* monoclinic ZrO2 (space group P21/c), F on O's site next to N on O's site, charge -1, spin 1/2, on the O site with 4 Zr at a mean 2.21 Å and the O site with 3 Zr at a mean 2.09 Å, about C1 symmetry, nucleus: Zr with 7 O at 2.06 to 2.30 Å, 5.7 Å from the atom with the most spin: PBEsol on HSE06 geometries (remark: hardly checked against measurements for such a metal; much of the isotropic part may be the PAW potential's error; the isotropic part is numerically unsure by about 3 MHz; the orbital term is left out, and may be large; the isotropic part lacks core polarization) a_iso(⁹¹Zr) -6.53 MHz
* HfZrO4 (hafnium zirconate) (space group Pc), aluminum–yttrium defect pair (AlHf–YHf), polar orthorhombic phase, Hf and Zr in alternate (001) planes, charge -1, spin 1/2, about C1 symmetry, nucleus: Zr with 7 O at 2.02 to 2.33 Å, 2.33 Å from the atom with the most spin: r²SCAN on HSE06 geometries (remark: this charge is never the stable one; the isotropic part is numerically unsure by about 3 MHz; the isotropic part lacks core polarization; in a test radical the isotropic part was over 25% off the all-electron value) a_iso(⁹¹Zr) 4.42 MHz